First-principles data

Within r2SCAN, monoclinic SrNi4Si (space group C2/m, No. 12) is found to have an E_f of -0.2 eV per atom.

monoclinic NiCr2ZrO6 (space group Pc, No. 7) was studied in r2SCAN+U, where its E_f equals -2.5 eV per atom.

tetragonal Ni2TeS2 (space group P4/mmm, No. 123) was studied in r2SCAN+rVV10, where its E_f equals -0.2 eV per atom.

Within r2SCAN, trigonal GdAc5O8 (space group P3m1, No. 156) is found to have an E_f of -3.4 eV per atom.